Simulation summary

At the MACE-MPA-0 (machine-learned potential) level, Li2LaIn (space group Fm-3m) shows a formation energy from the elements of -0.33 eV atom⁻¹.
At the r2SCAN level, a two-dimensional crystal of HfWSe4 shows a work function Φ of 4.94 eV.